Calculated properties

Cu8Ga6Ni in No. 148, (0001) surface, 9.9 Å thin film; PBEsol; density of states within about 0.2 eV of the Fermi level: 0.352 states/eV per atom
Rh7Ga in Fm-3m, Sn substituting for Ga, 1 in 4; PBEsol; density of states within about 0.4 eV of the Fermi level: 1.051 states/eV per atom
CrTiV2 in No. 123, neutral vanadium-on-Cr antisite, 32-atom supercell; SOGGA11; density of states within about 0.4 eV of the Fermi level: 1.442 states/eV per atom
PtAg5 in C2/m; PBEsol; density of states within about 0.4 eV of the Fermi level: 0.326 states/eV per atom